DFT results

Formula, Symmetry, Case, Method, Result, experimental value
NbMoN2, P3m1, +0.75% shear strain between [1-100] and [0001], PBE, density of states N(E) averaged over approximately E_F ± 0.2 eV 0.336 states/eV per atom; energy difference ΔE with respect to the unstrained lattice 0.416 meV per atom; shear component of the stress tensor 1.688 GPa, -
tetragonal perovskite BaTiO3, -, at 2 GPa, GW (G₀W₀@PBE), calculated direct band gap 3.651 eV, "BaTiO3 (tetragonal, P4mm) at ambient pressure: smallest direct gap 3.05 eV (single crystal, 298 K, from k^2 extrapolation, optical absorption edge)"